Simulation summary

compound	symmetry	case	functional	theoretical direct gap E_g,dir [eV]
Ga2AlP3	I-4m2	under 2 GPa	GW (G0W0 from PBE)	2.462
InAl2GaP3Sb	P1	-	HSE06 hybrid DFT	1.466